the reaction Ir(EtCp)(chd)* → Ir(cyclo[CH2CHCHCHCHCH])(EtCp)* + H* on Ir(111) precovered with 5.6 CO per nm², 1.61 nm² cell, chd: 1,3-cyclohexadiene; RPBE//rev-vdW-DF2; E$_{TS}$(covered) − E$_{TS}$(clean), both relative to the gas phase: 0.97 eV